r²SCAN run on Nb2Ta2GeSi (space group P4mm) finished: density = 10.60 g/cm³, mean distance to the nearest neighbour = 2.645 Å, lattice constant a = 3.754 Å, lattice constant c = 7.207 Å, mean distance from the Ta site to its 8 nearest neighbours = 2.691 Å
GGA-PBEsol run on Y3SiC (space group Pm-3m) finished: density = 4.760 g/cm³, mean distance to the nearest neighbour = 2.571 Å, lattice constant a = 4.748 Å, mean distance from the Y site to its 2 nearest neighbours = 2.374 Å
HSE run on CdZnS2 (space group R3m) finished: density = 4.434 g/cm³, mean distance to the nearest neighbour = 2.413 Å, lattice constant a = 3.987 Å, lattice constant c = 39.49 Å, mean distance from the Zn site to its 4 nearest neighbours = 2.394 Å
GGA-PBEsol run on Hg4SSe2Te (space group Cmmm) finished: density = 10.03 g/cm³, mean distance to the nearest neighbour = 2.805 Å, lattice constant a = 8.136 Å, lattice constant b = 11.42 Å, lattice constant c = 3.992 Å, mean distance from the Hg site to its 6 nearest neighbours = 2.853 Å